DFT results

Compound  Symmetry  System  Method  Remark  Result
PdPtGeSi(100) slab  Pmn2_1, orthorhombic  5.4 Å thick film  MACE-MPA-0 (machine-learned potential)  -  surface energy 1.19 J/m²
V2BiLuO8  I-4, tetragonal  -  DFT-PBEsol  doubtful  hole mass (harmonic mean over directions) 1.499 m_e
GaScYN3  P3m1, trigonal  silicon on the gallium site, 1 in every 4 substituted  DFT-PBE  doubtful: it includes the strain energy of another functional's geometry  substitution energy -0.04 eV
SbVSe4  P2/m, monoclinic  free-standing 2D crystal, 1L nanosheet  PBE+D3(BJ)  -  mean distance to the nearest neighbour 2.545 Å; height between the outermost atoms 3.134 Å; lattice constant a 3.540 Å; lattice constant b 6.656 Å
ZrHf3O8  Pmm2, orthorhombic  -  DFT-r2SCAN  -  theoretical widest gap near the Fermi level 5.007 eV; theoretical gap between filled and empty levels 5.007 eV
NiAl  P6/mmm  (10-11) surface, 10.5 Å film  DFT-PBE  -  density of states within about 0.2 eV of the Fermi level 0.528 states/eV per atom
Pb3Si5(11-20) slab  R3m, rhombohedral  4.3 Å thick film  DFT (LDA)  -  electron affinity 4.51 eV
HgAu2SiTe4  I-42m, tetragonal  -  PET-OMAD-S (machine-learned potential)  -  volume 30.5 Å³ per atom